r2SCAN-D4//ωB97X-D3(BJ) gives the gas-phase dissociative ionization e⁻ + InMe2(OH2) → InMe2 + H2O⁺ + 2 e⁻ (remark: not checked against measurements) a reaction threshold energy from thermochemistry at 0 K of 12.68 eV.
r2SCAN-D4//ωB97X-D3(BJ) gives the gas-phase dissociative electron attachment e⁻ + BH(OiPr) → BH⁻ + OiPr (remark: not checked against measurements) a reaction threshold energy from thermochemistry at 0 K of 4.95 eV.